| Crystal | Case | Theory | Conduction band minimum below the vacuum level [eV] |
|---|---|---|---|
| InS | sheet | HSE06 | 4.18 |